Computed values

Crystal, Space group, Case, Method, Remark, Substitution energy [eV]
delta-MoN, P63mc, "Sc substituting for Mo (site 1 of 2), 1 in 16", hybrid DFT (HSE06), doubtful: a reported test of magnetic order or of stability may not show what is said of it, -2.1
2H delafossite copper aluminum dioxide, -, "scandium-for-copper substitution, 1 out of 8", DFT (r2SCAN), -, -0.9